First-principles data

Mg2SeI2 (space group No. 164)
functional: r2SCAN+D3(BJ)
atomic volume: 28.0 Å³/atom

CsBC (space group P-6m2)
functional: PET-OMat-S (machine-learned potential)
enthalpy of formation: 0.84 eV/atom

GaInSe2 (space group No. 9)
functional: DFT (PBEsol)
remark: doubtful
average electronic part of the relative permittivity: 13.06
isotropically averaged refractive index n(λ → ∞): 3.615

MgB2O4 (space group No. 66)
functional: SevenNet-l3i5 (machine-learned potential)
enthalpy of formation: -2.35 eV/atom

CdCu2Sr2O2S2 (space group No. 139), lattice parameters set to Sr2Cu2ZnO2S2 values
functional: AM05
density of electronic states g(E) within roughly 0.2 eV on either side of the Fermi level: 0.051 states/eV per atom

Cd2PbSnSeTe3 (space group No. 6)
functional: DFT (PBEsol)
atomic volume: 33.0 Å³/atom

NaLaOSe (space group No. 129), lattice parameters set to LaAgOSe values
functional: DD-RSH-CAM
computed lowest direct bandgap: 4.493 eV

CuMgKS2 (space group No. 13)
functional: HSE06 hybrid DFT
computed energy band gap: 3.67 eV

Mg2BaSb2 (space group No. 164)
functional: r2SCAN meta-GGA
unit-cell edge length a: 4.789 Å
c lattice constant: 8.194 Å
mass per unit volume: 4.382 g/cm³
average nearest-neighbor distance ⟨dNN⟩: 3.027 Å
average nearest-neighbor distance around Ba (CN = 6): 3.538 Å
measured: a = 4.77, c = 8.1 Å (Al2CaSi2 type, X-ray diffraction), density 4.47 g/cm³ (Al2CaSi2 type, X-ray density)

BaMgAuAg (space group R3m)
functional: HSE06 hybrid DFT
density of electronic states g(E) within roughly 0.2 eV on either side of the Fermi level: 0.443 states/eV per atom
⟨vF⟩: 7.065 10⁵ m/s

LaLiTe2 (space group No. 164)
functional: DFT (PBEsol)
lowest q = 0 optical phonon frequency ν_opt (minus sign if imaginary): 83.46 cm-1
Tr(κL)/3 at 300 K: 1.792 W m-1 K-1
lattice thermal conductivity perpendicular to the c axis at 300 K: 2.052 W m-1 K-1
c-axis component of the lattice thermal conductivity tensor at 300 K: 1.271 W m-1 K-1
lattice thermal conductivity (κxx + κyy + κzz)/3 at 300 K with one isotope per element: 1.802 W m-1 K-1

PbTi2 (space group No. 63)
functional: HSE06 hybrid DFT
remark: doubtful: it relaxed to a cell whose proportions differ from the given one's by over 8%
density of electronic states g(E) within roughly 0.2 eV on either side of the Fermi level: 0.721 states/eV per atom
G_VRH: 34.99 GPa
VRH Young's modulus: 95.08 GPa
Voigt-Reuss-Hill Poisson ratio ν_VRH: 0.359
aggregate compressional wave velocity VP: 4.229 km/s
transverse elastic wave velocity in the polycrystal: 1.985 km/s